| compound | space group | system | method | remark | result |
|---|---|---|---|---|---|
| Sn3Te2 | P21/m | (010) surface, 4.0 Å film | PBE | - | average distance from each atom to its closest neighbor 2.981 Å; z_max − z_min of the slab's atomic positions 2.411 Å; minimum atomic pair distance r_min 2.966 Å |
| Ga3Al5As4Sb4 | P3m1, no. 156 | Be replacing Al (site 4 of 5), dopant: Be, 20% | PBE+D3(BJ) | doubtful: a missing or small moment may come from starting with too little spin, or none | net spin magnetisation per cell 0.000 μB; largest local magnetic moment (spin contribution) 0.000 μB |
| TiSn3S4TeSe3 | Cm | - | r2SCAN | - | ΔHf -0.61 eV atom⁻¹ |
| monoclinic ZrO2 | - | neutral native Zr interstitial, 24-atom host supercell | PBE | - | maximum host-atom displacement 0.527 Å |
| Ta2TiC3 | P-3m1, no. 164 | - | LDA | - | near-Fermi-level density of states (DOS, window half-width ≈ 0.4 eV) 0.319 states/eV per atom |
| NaMg4Sc | F-43m, no. 216 | neutral antisite Sc on the Na sublattice, 24-atom host supercell | PBEsol | - | average nearest-neighbor outward relaxation at the defect site -0.085 Å; maximum host-atom displacement 0.152 Å |
| Pb4S3O | - | sheet | PBE | doubtful: the cell and its end members may not have kept one structure | enthalpy of mixing from the two-dimensional end members PbO and PbS of the same structure type 96.56 meV/atom |
| Rb2CdI3Cl | Immm, no. 71 | - | PBE+D3(BJ) | - | V/N 40.4 Å^3/atom |
| AlB2N3 | - | free-standing 2D crystal | PBEsol | - | average distance from each atom to its closest neighbor 1.517 Å; thickness t measured between outermost atomic centres 0.000 Å; unit-cell edge length a 4.688 Å; mean B–neighbor distance (3 nearest neighbors) 1.461 Å; mean Al–neighbor distance (3 nearest neighbors) 1.793 Å |
| In2SeS | R3m | sheet, 3 layers | PBE+rVV10L | doubtful | ionization potential (IP) 5.49 eV |
| LaCu2Ge2(100) surface | I4/mmm, no. 139 | slab thickness = 6.3 Å | PBE | - | work function Φ 3.87 eV |
| TaNb2C3(001) surface | Immm, no. 71 | slab thickness = 9.5 Å | vdW-DF-cx | - | near-Fermi-level density of states (DOS, window half-width ≈ 0.2 eV) 0.405 states/eV per atom |
| BaCaZrTiO6 | F-43m, no. 216 | - | PBEsol | doubtful | hole conductivity effective mass (directional harmonic mean) 1.203 mₑ |
| YSc2N3 | Immm, no. 71 | - | revPBE | doubtful: it includes the strain energy of another functional's geometry | ΔHf -1.88 eV atom⁻¹ |
| MoSi2-type Cr2Al | - | - | PBEsol | - | near-Fermi-level density of states (DOS, window half-width ≈ 0.2 eV) 0.857 states/eV per atom; average Fermi velocity 2.731 10⁵ m/s |
| PtPd4 | R-3m, no. 166 | neutral antisite Pt on the Pd sublattice (next to 9 Pd and 3 Pt), 35-site supercell, μ_Pd at the Pd-rich limit | PBEsol | - | E_form 0.01 eV |